Compound  Space group  Case  Functional  Result
trigonal InAuNiSn  P3m1  (11-20)-oriented surface, d_slab = 8.3 Å  DFT-PBEsol  electron work function 4.5 eV
tetragonal ordered Ta0.5Nb0.5Se4  P422  -  DFT-PBEsol  a-axis lattice constant 5.878 angstrom; cell length c 6.355 angstrom; ρ 6.850 g/cc; avg. NN distance r_NN 2.556 angstrom; smallest interatomic separation 2.529 angstrom